* Li₃O₁₂Sm₃Te₂ in Ia3̄d: r2SCANh (remark: 4f levels left out) calculated direct gap E_g^dir 5.24 eV
* AgCs₃GaSb₃Zn in P6̄: r2SCAN+rVV10 shear modulus G 18 GPa, modulus of elasticity 45 GPa
* KAcTe2 in Fd-3m: r2SCAN+rVV10 E_form -1.76 eV per atom
* KMo₂N₁₂NbSi₆ in P6̄2m: DFT (r2SCAN) ρ 4.15 g/cm3, energy relative to competing phases -31 meV per atom, E_coh 5.89 eV per atom
* Al₂C₅Li₂N₁₀Zn in C222, gap: own, wavelength: 266, thickness: 500: DFT (r2SCAN) calculated absorption onset relative to the band gap 0.84 eV, calculated E_P at the smallest direct gap 0.20 eV, refractive index at 266 nm 1.90, birefringence at a wavelength of 266 nm 0.795
* BeIr₂Ru₂Si₂ in Pnma: DFT (r2SCAN) bulk modulus B_0 271 GPa
* I₃NbS in Pna2₁: r2SCAN+D4, at 0 K, by one route P_s 25.7 μC/cm2
* KCdInSe3 in Cc, temperature: 300: r2SCAN+rVV10 r2SCAN Boltzmann-transport lattice thermal conductivity κ_l along the best-conducting direction at 300 K 0.59 W/(m K), average lattice thermal conductivity κ_L at 300 K without isotope scattering (Boltzmann transport equation, r2SCAN) 0.48 W/(m K), fractional four-phonon contribution to the inverse lifetime of heat-carrying phonons at 300 K from Boltzmann transport theory at the r2SCAN level 18.4 %, phonon mean free path at 50% cumulative lattice thermal conductivity at 300 K (BTE, r2SCAN) 18.8 nm, a-axis lattice thermal conductivity at 300 K (r2SCAN, phonon BTE) 0.59 W/(m K), lattice contribution to the thermal conductivity along b at 300 K (Boltzmann transport, r2SCAN meta-GGA) 0.58 W/(m K)
* Au₂In₃Rb in P3̄m1: DFT (r2SCAN) magnetic moment per atom 0.00 Bohr magnetons per atom
* AlGe₄In₇Li₄Sb₄ in R3m: r2SCAN+rVV10 (remark: without spin-orbit coupling) calculated VBM–CBM gap 0.18 eV
* BeLi₂S₄Si in P4̄2c: DFT (r2SCAN) shear modulus G 28 GPa, modulus of elasticity 73 GPa
* Cs2K4Pd3C6 in C2/m: DFT (r2SCAN) ρ 3.51 g/cm3, energy relative to competing phases 6 meV per atom, E_coh 4.24 eV per atom
* γ-BBe₂FO₃, (0001) slab: DFT (r2SCAN) surface energy σ 0.70 J/m2
* Hg5CdS6 in C2, (110) surface: DFT (r2SCAN) surface energy σ 0.22 J/m2
* Co₃Ta in P6₃/mmc: DFT (r2SCAN) bulk modulus B_0 213 GPa
* AsAu₃S₃ in P3̄m1: perturbation theory (r2SCAN) ion-clamped dielectric constant passed to AMSET 5.7